formula, symmetry, theory, remark, result
MgCu2SiSe4, "Pmn2_1, orthorhombic", HSE, -, calculated bandgap 2.11 eV
LaSr3P3, "R3c, rhombohedral", r²SCAN+rVV10, without LO-TO splitting, highest phonon wavenumber at q = 0 (without LO–TO splitting) 276 cm^-1